Computed values

At the r²SCAN, with a whole hole level, Ca3B7C13 (Pmm2) (element: B, hole: whole) shows a first inflection of the B K edge with a whole hole of 187.5 eV, a first peak of the B K edge with a whole hole of 188.0 eV, a cross-section at the first peak of the B K edge with a whole hole of 1.972 Mb and a tallest peak of the B K edge with a whole hole of 195.7 eV.